Compound & System & Functional & Remark & Result \\
\hline
B2H6 on fluorinated alpha-Al2O3(0001) with 15.3 bridge-bonded F per nm² & not dissociated, surface concentration 0.73E14 cm-2 & HSE06-D3//r²SCAN+rVV10 & not checked against measurements & adsorption energy (negative if bound) -0.26 eV \\
α-cristobalite SiO2(101) with 4.9 Si-H per nm² and adsorbed H2O & not dissociated, surface concentration 0.61E14 cm-2 & CCSD(T)-corrected RPA+rSE//r²SCAN+rVV10 & not checked against measurements & adsorption energy (negative if bound) -0.22 eV \\
adsorbed MoO2Cl2 on unpassivated Si(100) with a p(2×2) buckled-dimer reconstruction & not dissociated, surface concentration 0.85E14 cm-2 & rev-vdW-DF2//r²SCAN+rVV10 & the same calculation in r2SCAN+rVV10 missed its lab check; at best metastable, as a reacted form is lower in r2SCAN+rVV10 & adsorption energy (negative if bound) -2.22 eV \\
AlI/Mo(111) & - & rev-vdW-DF2 & this method missed its lab check & adsorption energy (negative if bound) -3.83 eV; formation energy (against Al(s), HI(g) and H2(g)) -3.34 eV \\
Cl(ads) on Ru(0001) predosed with O to 11.8 atoms per nm² & slab area 1.02 × 10⁻¹⁴ cm² per cell & r²SCAN+rVV10//rev-vdW-DF2 & the same calculation in rev-vdW-DF2 missed its lab check on clean surfaces & adsorption energy (negative if bound) -3.00 eV; change in adsorption energy from the clean surface (positive if weaker) 1.20 eV \\
adsorbed H2 on unpassivated Ge(100) with a p(2×2) buckled-dimer reconstruction & not dissociated, surface concentration 0.78E14 cm-2 & HSE06-D3//r²SCAN+rVV10 & the same calculation in r2SCAN+rVV10 missed its lab check & adsorption energy (negative if bound) -0.10 eV \\
(3-dimethylaminopropyl)dimethylindium adsorbed on bare β-Ga2O3(010) & not dissociated, surface concentration 0.73E14 cm-2 & r²SCAN+rVV10 & not checked against measurements; partly dissociated, with a bond stretched by over 18%; the surface is metastable, as it has a lower form; at best metastable, as a reacted form is lower in r2SCAN+rVV10 & adsorption energy (negative if bound) -3.32 eV \\
HNMe2 adsorbed on hydroxylated monoclinic HfO2(-111), with 2.3 terminal OH, 2.3 bridging OH and 2.3 H2O per nm² & coverage 0.76 per nm², intact & HSE06-D3//r²SCAN+rVV10 & not checked against measurements & adsorption energy (negative if bound) -1.25 eV \\